DFT results

| Formula | Case | Functional | Remark | Result |
|---|---|---|---|---|
| a free-standing (001) film of 6 cation layers cut from polar orthorhombic (Pca21) Hf0.5Zr0.5O2 | polar axis c, Hf and Zr in alternate planes, with 2 × (O replaced by NH) on each face per 26 Å² cell, faces named by its polarization as cut | HSE06 on r²SCAN+rVV10 geometries | not checked against measurements; the film left that phase as it relaxed, and what it became depends on the search | slab excess energy over the bulk crystal and isolated NH₃ and H₂O at 0 K, divided by the combined area of both faces 2.508 J/m^2; excess energy over the bulk monoclinic (P21/c) polymorph and free NH₃ and H₂O molecules at 0 K 757.1 meV per cation |
| freestanding ZrO₂ membrane with (101) faces and 8 cation layers, derived from the polar oIII polymorph (Pca2_1) | P ∥ c, 3 × (O → 2 F) per face, 37 Å² cell | one-shot HSE06 on r²SCAN+rVV10 orbitals and geometries | not checked against measurements; includes the effect of the field from its faces' net charge; it may have no barrier to the lower form; only metastable | slab excess energy over the bulk crystal and isolated HF and H₂O at 0 K, divided by the combined area of both faces -0.773 J/m^2; excess energy over the bulk monoclinic (P21/c) polymorph and free HF and H₂O molecules at 0 K -161.3 meV per cation; surface reaction energy for HF on the bare film, per O swapped for 2 F with H₂O eliminated (negative if downhill) -1.970 eV |
| a free-standing (100) film of 2 cation layers cut from polar orthorhombic (Pca21) HfO2 | polar axis c, in-plane lattice relaxed, with areas as cut, bare | PBEsol on r²SCAN+rVV10 geometries | not checked against measurements; the film left that phase as it relaxed, and what it became depends on the search | surface excess energy per unit area relative to the parent crystal, averaged over both sides 0.818 J/m^2; relative energy with the bulk monoclinic (P21/c) phase set to zero 704.7 meV per cation; unsigned vacuum potential jump ΔV_vac between opposite faces 0.00 eV |